{"compound": "(101) face of α-cristobalite (SiO₂) bearing 4.9 single silanols (≡Si–OH) per square nanometre", "system": "reaction Zn-O-H* + SiH3(NiPr2) → Zn-O-SiH3* + HNiPr2 (next cycle's ligand exchange; following O-H* + ZnMe2 → O-ZnMe* + CH4 and then O-ZnMe* + H2O → O-Zn(OH)* + CH4; the grafted Zn is bonded to one O and one OH of the surface), 1.63 nm² cell", "method": "r2SCAN+rVV10", "remark": "this method missed its lab check on barriers; a barrierless path may exist; a lower path may exist; the reference surface relaxed to a lower form", "transition-state energy above the adsorbed reactants [eV]": 0.50, "transition-state energy relative to the separated reactants [eV]": -0.30, "reverse barrier from the adsorbed products [eV]": 0.78, "overall Ea (max. rise from any state to a later state, incl. desorption) [eV]": 0.51}
{"compound": "H-terminated Si(111) with one H per top-layer Si atom", "system": "etch step (*Si)GeCl3 + Cl(g) → *Si• + GeCl4(g) (Cl• breaking the last Ge-Si back bond, from the Ge side), 1.15 nm² cell", "method": "rev-vdW-DF2//r2SCAN+rVV10", "remark": "r2SCAN+rVV10 missed its lab check on barriers; semilocal DFT tends to lower or remove radicals' barriers", "activation energy from an intermediate [eV]": 0.17}
{"compound": "β-Si₃N₄(0001) terminated with 6.0 NH₂/nm² and 6.0 NH/nm²", "system": "etch step (*N)SiF3 + HF(g) + H2O(g) → *NH + H2O(g) + SiF4(g) (HF breaking the last Si-N back bond, with H2O as the proton's relay; once the site has reacted with 2 HF; the site also has a dative bond), 1.50 nm² cell", "method": "ωB97M-V//r2SCAN+rVV10 with a CCSD(T) cluster correction", "remark": "r2SCAN+rVV10 missed its lab check on barriers; the reference surface relaxed to a lower form", "ΔE‡ relative to the adsorbed state [eV]": 1.52, "transition-state energy relative to the separated reactants [eV]": 0.29, "reverse barrier from the adsorbed products [eV]": 2.17, "overall activation barrier including product desorption (maximum energy increase from any state to a subsequent one) [eV]": 1.52}
{"compound": "unpassivated Ge(111)-2×2 surface with germanium adatoms", "system": "reaction B(CH3)3(g) → B(CH3)2* + CH3* (dissociative adsorption; B(CH3)2 goes to the Ge rest atom and CH3 to the Ge adatom) at an adatom and the nearest rest atom (bare Ge and bare Ge), 1.66 nm² cell", "method": "rev-vdW-DF2//r2SCAN+rVV10", "remark": "r2SCAN+rVV10 missed its lab check on barriers", "transition-state energy relative to the adsorbed state [eV]": 1.11, "transition-state energy relative to the separated reactants [eV]": 0.74, "activation energy of the reverse reaction [eV]": 1.00, "maximum uphill energy along the reaction pathway, from any state to any later one [eV]": 1.11}